PBEsol gives rhombohedral CdZnSn₂O₆ (R3) (R3 ordering, 23% unlike pairs) (remark: doubtful: it includes the strain energy of another functional's geometry) an energy measured from that of the R3 ordering with an unlike-pair fraction of 46% of 65.52 meV per atom.